DFT results

At the r2SCAN level, a (100) slab of intermetallic Ba2PtAu2 (#12) shows a work function of 1.8 eV. According to r2SCAN, a (103) slab of BaPdPtTlIn (#129) has a work function of 3.4 eV.